TiHfPb₂O₆ (space group R3m) by SevenNet-0 (machine-learned potential) -> relative energy E_rel (reference: Imm2 structure) 0.37 meV atom⁻¹